Calculated properties

VNbS4 (Cmmm) by DFT (PBEsol) => longest Nb–neighbour distance in the first coordination sphere 2.478 Å
niobium molybdenum sulfide NbMo$_3$S$_8$ (Pmm2, #25) by r2SCAN+D3(BJ) => longest Nb–neighbour distance in the first coordination sphere 2.449 Å
tantalum niobium nitride TaNbN$_2$ (Pmm2, #25), +2% (010) biaxial strain by DFT (PBE) => longest Nb–neighbour distance in the first coordination sphere 2.302 Å, out-of-plane strain normal to (010) -1.011 %
TaNbP2 (Cm), at 3 GPa by DFT (PBE) => longest Nb–neighbour distance in the first coordination sphere 2.533 Å, ΔV/V$_0$ -1.472 %
niobium oxide Nb$_2$O$_5$ (Cmmm, #65), -2.4% strain applied along the [100] axis by DFT (PBE) => longest Nb–neighbour distance in the first coordination sphere 2.285 Å, mean ε$_{trans}$ 0.793 %
niobium phosphide NbP (Pnma, #62), +1.2% (100) biaxial strain by DFT (PBEsol) => longest Nb–neighbour distance in the first coordination sphere 2.687 Å, out-of-plane strain normal to (100) -1.133 %
NbWS$_3$Te (Pm, #6), +0.5% (001) biaxial strain by PBE+D3(BJ) => longest Nb–neighbour distance in the first coordination sphere 2.493 Å, out-of-plane strain normal to (001) -0.152 %